Calculated properties

MgHg2Zn5S8 (P3m1), Ga substituting for Zn (site 4 of 5), 1 in 15
functional: r2SCAN+rVV10
substitutional energy: 1.38 eV

LaMn₄Al₈ (No. 12), lead-for-aluminum substitution (10-fold site), 1 in 16
functional: GGA-PBEsol
remark: not the ground state
substitutional energy: 1.47 eV